When a defect pair of Be replacing B and Be replacing B in cubic BN (boron nitride) in F-43m (energetically preferred configuration in each charge state) is calculated with HSE06 (remark: the pair may not be bound; not checked against measurements), the transition level above valence band (-1/-2) is 1.34 eV, the pressure coefficient of the transition level's height above the valence band (-1/-2) is 2 meV/GPa and the pressure coefficient of the transition level's depth below the conduction band (-1/-2) is 1 meV/GPa.
When a P interstitial in cubic ordered ZnSe0.25S0.75 in P-43m (alloy with an ordered atomic arrangement) is calculated with G0W0@r2SCAN + r2SCAN relaxation energies (remark: a lower state may be missing; a charge may not be stable; the host's gap may be too narrow; not converged with the cell's size; not checked against measurements), the transition level above valence band (+2/+1) is 0.61 eV.